According to LAK + Landauer transport, the carbon-containing Σ = 3 (112)[1-10] symmetrical tilt boundary in face-centred cubic Cu (interstitial impurity, 6.39 impurity atoms per nm²) (remark: the same calculation in r2SCAN missed its lab check on pure metals' clean boundaries; the solute changed the boundary's structure; may not be converged) has a specific resistance added to the clean boundary's of 0.501 fΩ m², a specific resistance of 0.610 fΩ m², a mean electron reflection probability of 40.7 % and a Landauer conductance per area of 0.6666 ×10¹⁵ S/m².